{"formula": "C2H2/Ge(100)-p(2×2), clean surface with buckled dimers", "case": "molecular adsorption, coverage 0.78 nm⁻²", "xc": "r²SCAN+rVV10", "remark": "this method missed its lab check", "adsorption energy E_ads (negative = exothermic) [eV]": -2.05}
{"formula": "SiCl2 adsorbed on the W(110) surface", "xc": "r²SCAN+rVV10//rev-vdW-DF2", "remark": "the same calculation in rev-vdW-DF2 missed its lab check; some starts fell apart, so it may be short-lived", "E_ads (negative if bound) [eV]": -3.59, "ΔE_form with HCl, SiH4 and H2 gases as the energy reference [eV]": -3.51}